DFT results

r2SCAN predicts that Zr2NiGeSi [C2/m] has a reflectivity (450 nm) of 44 %, a reflectivity (550 nm) of 48 %, a reflectivity (633 nm) of 52 % and a reflectivity (650 nm) of 52 %. r2SCAN+U predicts that MgCo2SbO6 [R3] has a conduction-band effective mass parallel to the ab plane of 3.8 m_0 and an electron effective mass m_e* along the c direction of 2.8 m_0. r2SCAN predicts that Sc3Pt7Si4 (scandium platinum silicide) [C2/m] has a DOS at E_F of 0.41 per eV per atom. r2SCAN gives Co3RhSb4 (cobalt rhodium antimonide) [P2/m] a mean Bader charge on cobalt atoms of -0.12 e, a mean Bader charge on rhodium atoms of -0.58 e and a mean Bader charge on antimony atoms of 0.23 e. r2SCAN gives DyRhZn intermetallic [Pnma] a wavelength at the reflectance minimum of 440 nm and a R_min at the reflectivity dip of 54 %. r2SCAN gives VRh6Ge (vanadium rhodium germanide) [P4/mmm] an Im ε_inter at ħω = 0.5 eV of 57, an Im ε_inter at ħω = 0.75 eV of 46, an Im ε_inter at ħω = 1 eV of 67, an Im ε_inter at ħω = 1.25 eV of 68, an Im ε_inter at ħω = 1.5 eV of 70 and an Im ε_inter at ħω = 2 eV of 51. r2SCAN+rVV10 gives CsBePuS3 (cesium beryllium plutonium sulfide) [P2_1/m] a conduction-band density-of-states effective mass of 14 m_0, an effective conduction band density of states (300 K) of 1.3e+21 per cm³, a separation between the lowest conduction band and the next one of the same spin of 0.00 eV, an absolute energy difference between the majority- and minority-spin conduction band edges of 1.04 eV, an effective mass of a hole (m*_h) of 5.8 m_0 and a valence band DOS mass of 6.5 m_0. r2SCAN predicts that DyCu4Au [F-43m] has a distance between nearest copper atoms of 2.47 angstrom, a minimum Cu–Au interatomic distance of 2.92 angstrom and a minimum Dy–Cu interatomic distance of 2.92 angstrom. r2SCAN gives La5YMg6 intermetallic [Cmmm] a (ρλ)_max (worst transport axis) of 27.2 ×10⁻¹⁶ Ω m² and a current spin polarization of -5 %. r2SCAN predicts that Zr3Pd4Bi2Sb2 (zirconium palladium bismuth antimonide) [I-42m] has a pressure coefficient of the band gap dE_g/dP of 15.0 meV/GPa, a calculated volumetric deformation potential of the energy gap of -1.58 eV, a calculated hydrostatic deformation potential of the lowest direct gap (dE/d ln V) of -0.83 eV and a hydrostatic bulk modulus of 105 GPa. r2SCAN predicts that iridium-193 Mössbauer spectra of Mg2Ir6B (magnesium iridium boride) [Fm-3m] has an isomeric shift of iridium referred to Ir metal of 0.04 mm/s. r2SCAN predicts that AcAsIrO [P4/nmm] has an Ac 6d PDOS at E_F (states/eV/Ac atom) of 0.17, an Ac 5f PDOS at E_F (states/eV/Ac atom) of 0.078, an Ir 5d PDOS at E_F (states/eV/Ir atom) of 0.40, an As 4s PDOS at E_F (states/eV/As atom) of 0.010, an As 4p PDOS at E_F (states/eV/As atom) of 0.34 and an O 2p PDOS at E_F (states/eV/O atom) of 0.037. r2SCAN gives Ti5Si2As [I4/mcm] a shear modulus of 95.6 GPa, a tensile modulus of 236 GPa, a Poisson's ratio (μ) of 0.23, a density of 5.00 g/cm^3, a hydrostatic bulk modulus of 145 GPa and an elastic anisotropy (universal index) of 0.40. r2SCAN predicts that BaCoIn4 intermetallic [Pmma] has a formation energy per atom of -0.27 eV/atom. r2SCAN gives Y2Ir3AuSi4 (yttrium iridium gold silicide) [P-4m2] a DOS at E_F of 0.48 per eV per atom. r2SCAN predicts that cubic AsGa has a stiffness matrix element C11 of 117 GPa, a stiffness matrix element C12 of 50.0 GPa and a stiffness matrix element C44 of 60.4 GPa. As measured, it has a C11 of 118.8 GPa (single crystal, 298 K, adiabatic), a C12 of 53.8 GPa (cubic, single crystal) and a C44 of 59.4 GPa (zinc blende, 300 K).